crystal	case	method	remark	result
interstitial F in non-crystalline In-Ga oxide of metal ratio In:Ga = 1:1	site of a twofold-coordinated fluoride anion at charge -1, F–Ga distances of 1.99 and 2.07 Å, Fermi energy at the conduction band edge, with respect to ½F2	HSE06	a learned potential made the glass; not checked against measurements; one site in one model	defect formation energy, q = -1 -3.16 eV
TaCp(CO)3 adsorbed on Si-terminated TaSi2(10-12)	-	rev-vdW-DF2	this method missed its lab check; the surface itself rearranges	formation energy referenced to solid Ta and gas-phase CH4, H2O and H2 8.76 eV
cyclo[BBB] adsorbed on Rh(211)	-	optB88-vdW//rev-vdW-DF2	the same calculation in rev-vdW-DF2 missed its lab check	energy of formation from BH3(g) and H2(g) -3.56 eV
Cp adsorbed on Ru(10-11)	-	rev-vdW-DF2	this method missed its lab check	energy of formation from CH4(g) and H2(g) 3.27 eV
SiH2CH3 adsorbate on IrSi(011) with Si termination, indexed with axes b < a < c	-	rev-vdW-DF2	this method missed its lab check	reaction energy to form it from the gases CH4, SiH4 and H2 -1.34 eV
O interstitial defect in amorphous In2O3	site that forms a peroxide in charge state 0, with O–In bond lengths of 2.13 and 2.21 Å for one O and 2.18 and 2.28 Å for the other, E_F at the CBM, referenced to ½O2	HSE06 (relaxed in HSE06)	a learned potential made the glass; not checked against measurements, and a related check on crystals missed; one site in one model	defect formation energy, q = 0 0.67 eV; defect formation energy, q = -1 0.76 eV; defect formation energy, q = -2 -0.05 eV
V_O near the Si4O5N2/Si(001) interface	2.8 Å inside amorphous Si4O5N2 from interface 1, site with 2 bonds to Si, E_F set at E_V of Si, exchange with O2 molecules	HSE06	one site in one model; not checked against measurements	formation energy (q = +2) 6.87 eV; formation energy (q = +1) 6.59 eV
CCHCHCHCCC on Al/Co-terminated CoAl(110)	-	optB88-vdW//rev-vdW-DF2	the same calculation in rev-vdW-DF2 missed its lab check	energy of formation from CH4(g) and H2(g) 8.90 eV
V_W in a-Ni55W45	mean across local environments, one per site	r2SCAN	not checked against measurements; a learned potential made the glass; only 1 site gave a value; sites were chosen for an easy hop of the host's atom	vacancy formation energy with μ_W = E_bulk(W) 1.84 eV
F on O's site in amorphous InGaZnO4 of low density (5.24 g/cm³)	at an O site originally bonded to Ga at 1.91 Å, Zn at 1.95 Å, In at 2.17 Å, Fermi level at the conduction band minimum, against ½F2 and ½O2	HSE06	a learned potential made the glass; not checked against measurements; one site in one model	defect formation energy, q = +1 -0.45 eV; defect formation energy, q = -1 -0.28 eV
single N2 molecule in an interstitial position in amorphous 1:3 In-Zn oxide	at a site beside a void where it rests at charge 0 as an N2 molecule, with N bonded to Zn at 2.06 Å, and N bonded to Zn at 2.46 Å, Fermi level at the conduction band minimum, against N2 gas	HSE06 (relaxed in HSE06)	a learned potential made the glass; not checked against measurements; without dispersion; one site in one model	defect formation energy, q = 0 1.89 eV
PH* on Cu(111)	-	RPBE//rev-vdW-DF2	the same calculation in rev-vdW-DF2 missed its lab check	energy of formation from PH3(g) and H2(g) -0.09 eV